DFT results

Within r²SCAN+rVV10, a Hf atom (bonded to 4 Cl, and to 2 O of the surface) of intact adsorbed HfCl4 on Mo(110), with half a layer of O in threefold hollows (2×1) (coverage 0.89 per nm²) (remark: at best metastable, as a reacted form is lower) is found to have a shortest Hf–Cl bond length of 2.33 Å, a longest Hf–Cl bond of 2.57 Å, a minimum adsorbate–substrate bond length d(Hf–O) of 2.16 Å, a Hf-O bond length to surface (max) of 2.19 Å and a perpendicular height above the outermost heavy atom of the adsorbate-free substrate of 1.8 Å.
A Hf atom (in Cl3Hf; bonded to 3 Cl, and to 3 O of the surface) of reacted HfCl4 (split into Cl3Hf (on Hf and O) and Cl (on Hf)) on hydroxylated m-HfO2(-111) slab with 2.3 singly coordinated and 2.3 bridge-bonded OH groups per nm² of surface (at a coverage of 0.76/nm²) was studied in r²SCAN+rVV10 (remark: other products may be lower), where its shortest Hf–Cl bond length equals 2.34 Å, its longest Hf–Cl bond equals 2.55 Å, its minimum adsorbate–substrate bond length d(Hf–O) equals 2.00 Å, its Hf-O bond length to surface (max) equals 2.21 Å and its perpendicular height above the outermost heavy atom of the adsorbate-free substrate equals 0.3 Å.
Within r²SCAN+rVV10, a Hf atom (in Cl2Hf; bonded to 2 Cl, and to 4 O of the surface) of the adsorbed product of the step O-H* + O-HfCl3* → (O)2HfCl2* + HCl (earlier: HfCl4 binds at O-H and loses Cl as HCl) on hydroxylated α-Al2O3(0001), with 15.3 bridging OH per nm² (coverage 0.73 per nm²) (remark: the product may have lower forms) is found to have a shortest Hf–Cl bond length of 2.41 Å, a longest Hf–Cl bond of 2.52 Å, a minimum adsorbate–substrate bond length d(Hf–O) of 1.90 Å, a Hf-O bond length to surface (max) of 2.59 Å and a perpendicular height above the outermost heavy atom of the adsorbate-free substrate of 1.1 Å.
A Hf atom (bonded to 4 Cl, and to O of the surface) of intact adsorbed HfCl4 on TiN(111), with a full layer of O in the places of the next N, and H on one O in three (coverage 1.08 per nm²) was studied in r²SCAN+rVV10 (remark: an idealized termination), where its shortest Hf–Cl bond length equals 2.36 Å, its longest Hf–Cl bond equals 2.43 Å, its Hf–O bond length to the surface equals 2.02 Å and its perpendicular height above the outermost heavy atom of the adsorbate-free substrate equals 2.1 Å.
A Hf atom (bonded to 4 Cl, and to 2 O of the surface) of intact adsorbed HfCl4 on hydroxylated monoclinic ZrO2 (-111) facet with 4.5 μ-OH groups per nm² (at a coverage of 0.75/nm²) was studied in r²SCAN+rVV10 (remark: a bond of the surface opens), where its shortest Hf–Cl bond length equals 2.37 Å, its longest Hf–Cl bond equals 2.55 Å, its minimum adsorbate–substrate bond length d(Hf–O) equals 2.09 Å, its Hf-O bond length to surface (max) equals 2.10 Å and its perpendicular height above the outermost heavy atom of the adsorbate-free substrate equals 1.4 Å.